Calculations on orthorhombic zinc beryllium oxide ZnBeO₂ (Pna2₁, orthorhombic) with DFT (PBE) yield a net magnetic moment of 0.00 μB/atom.

With r2SCAN+rVV10, we obtain for orthorhombic Br2 Cl2 Ga1 Na1 (Fmm2, orthorhombic) a density of 3.11 g/cm³ and a cohesive energy of 3.07 eV/atom.